1. thermal atomic layer deposition of Ir on Ir(111) from IrF6 and Zn(C2H5)2, with IrF6 dosed first, doses: 10 Pa for 2 s then 100 Pa for 10 s, with 5 s purges: a mean-field microkinetic model on r2SCAN+rVV10//rev-vdW-DF2 (worse than guessing on published processes) (remark: this model missed its lab check; no growth of Ir, with solid C favoured; that may be false, as this functional puts deposition too far uphill; the co-reactant alone keeps depositing its own metal) net Ir deposition per ALD cycle at 100 °C 0.00 atoms/nm², net Ir deposition per ALD cycle at 300 °C 0.00 atoms/nm², net Ir deposition per ALD cycle at 400 °C 0.00 atoms/nm²